[r²SCAN+rVV10] Si(110) slab with the remaining surface sites capped by H atoms, reaction GeCl3* + H* → GeCl2* + HCl(g) (elimination from an adsorbed fragment; the group's Cl leaves with the other site's H) at two bonded surface atoms (Si-GeCl3 and Si-H), 1.25 nm² cell (remark: its k-points omit Γ, so the gap may be too wide): highest occupied level of the slab relative to the vacuum level before the reaction = -5.99 eV, pre-reaction slab LUMO (vs. vacuum) = -3.93 eV, slab HOMO energy vs. vacuum after reaction (any gas-phase product removed) = -5.83 eV, E_LUMO − E_vac of the slab after reaction, with any gaseous byproduct removed = -4.05 eV
[r²SCAN+rVV10] α-quartz SiO2(0001) surface with 9.7 geminal OH groups per nm², etch step (*O)SiF3 + F2(g) → *OF + SiF4(g) (F2 breaking the last Si-O back bond; once the site has reacted with 1 HF), 1.44 nm² cell: highest occupied level of the slab relative to the vacuum level before reaction = -8.18 eV, E_LUMO (slab, before reaction, vs. vacuum) = -1.93 eV, slab HOMO energy vs. vacuum after reaction, with any gas-phase product removed = -8.12 eV, vacuum-referenced energy of the slab's lowest unoccupied state after reaction and desorption of any volatile product = -4.07 eV
[r²SCAN+rVV10] bare a-Al2O3, etch step PF3(g) → F (on 1 Al) + PF2 (on 1 O) (PF3 breaking its P-F bond), 1.11 nm² cell (remark: one patch of a glass that a learned potential made): highest occupied level of the slab relative to the vacuum level before reaction = -7.20 eV, E_LUMO (slab, before reaction, vs. vacuum) = -2.90 eV, transition-state shift in the cell's outward dipole moment, referenced to the surface before the step = -0.23 e Å
[r²SCAN+rVV10] bare (110)-oriented InP substrate, etch step *PH + HCl(g) → Cl (on 1 In) + *PH-H (HCl splitting its H-Cl bond; once the site has reacted with 1 HCl), 1.47 nm² cell (remark: its k-points omit Γ, so the gap may be too wide): highest occupied level of the slab relative to the vacuum level before reaction = -5.94 eV, E_LUMO (slab, before reaction, vs. vacuum) = -4.05 eV
[r²SCAN+rVV10] bare (110)-oriented rutile SnO2 surface, etch step *SnCl2 + HCl(g) → *SnCl2-Cl + H (on 1 O) (HCl splitting its H-Cl bond; once the site has reacted with 2 HCl), 1.29 nm² cell (remark: sensitive to the slab's thickness): highest occupied level of the slab relative to the vacuum level before reaction = -7.48 eV, E_LUMO (slab, before reaction, vs. vacuum) = -6.32 eV
[r²SCAN+rVV10] (2×1)-reconstructed Si0.5Ge0.5(100) surface with each dimer atom terminated by one chlorine atom, etch step (*GeCl)(*Si)2SiCl + HCl(g) → (*GeCl)(*Si)SiCl2 + *SiH (HCl breaking the Si-Si back bond), at the Si that starts bonded to Cl at 2.05, Si at 2.34, Si at 2.36 and Ge at 2.47 Å, whose 2.36 Å bond breaks, 1.22 nm² cell (remark: its k-points omit Γ, so the gap may be too wide; one random arrangement of the alloy): highest occupied level of the slab relative to the vacuum level before reaction = -6.30 eV, E_LUMO (slab, before reaction, vs. vacuum) = -4.82 eV
[r²SCAN+rVV10] hydroxylated m-HfO2(001) with 7.6 bridging OH per nm², reaction O-H* + TiCl4 → O-TiCl3* + HCl (first ligand exchange), 1.06 nm² cell: highest occupied level of the slab relative to the vacuum level before the reaction = -7.11 eV, pre-reaction slab LUMO (vs. vacuum) = -2.31 eV, slab HOMO energy vs. vacuum after reaction (any gas-phase product removed) = -7.97 eV, E_LUMO − E_vac of the slab after reaction, with any gaseous byproduct removed = -4.43 eV
[r²SCAN+rVV10] Ge(100)-(2×1), with one F on each dimer atom, etch step (*Ge)2GeF2 + H(g) → (*Ge)GeHF2 + *Ge• (H• breaking the Ge-Ge back bond; once the site has reacted with 1 F2), 1.28 nm² cell (remark: its k-points omit Γ, so the gap may be too wide): highest occupied level of the slab relative to the vacuum level before reaction = -7.32 eV, E_LUMO (slab, before reaction, vs. vacuum) = -5.96 eV
[r²SCAN+rVV10] β-Si3N4(0001) with respective NH2 and NH surface densities of 6.0 and 6.0 nm⁻², reaction N-H* + Ge(NMe2)4 → N-Ge(NMe2)3* + HNMe2 (first ligand exchange), 1.50 nm² cell: highest occupied level of the slab relative to the vacuum level before the reaction = -4.24 eV, pre-reaction slab LUMO (vs. vacuum) = -0.54 eV, Δμz per cell at the TS relative to the surface before reaction (z along the outward normal) = -0.03 e Å